DFT results

Task: estimate the PBEsol ΔSCF on r2SCAN+rVV10 geometries result for a surface Rh atom (bonded to 9 Rh, and to Si of the adsorbate; 0.1 Å above the adsorbate-free surface's top heavy atom; one of 3 alike) beside reacted SiCl2 (split into ClSi (on Rh) and Cl (on Rh)) on bare Rh(111) slab (at a coverage of 1.01/nm²) (remark: its lab check passed, but had no case like this; other products may be lower).
Answer: binding energy Eb of the rhodium 3d5/2 level with respect to the Fermi energy after calibration to one experimental line 306.90 eV and rhodium 3d5/2 core-electron binding energy shift (ΔCEBE) from the same level in the substrate -0.32 eV